We ran r2SCAN on Y6O10 (C2/m) and found that its volume is 13 Å³ per atom.
We ran r2SCAN+rVV10 on CsAgMoS4 (cesium silver molybdenum sulfide) (P2) and found that its volume is 31 Å³ per atom.
When CuGa3O5 (P-6m2) (no spin) is calculated with r2SCAN, the volume is 11 Å³ per atom.
We ran r2SCAN+U on CaMnAl2O6 (calcium manganese aluminum oxide) (P2_1/c) and found that its volume is 10 Å³ per atom.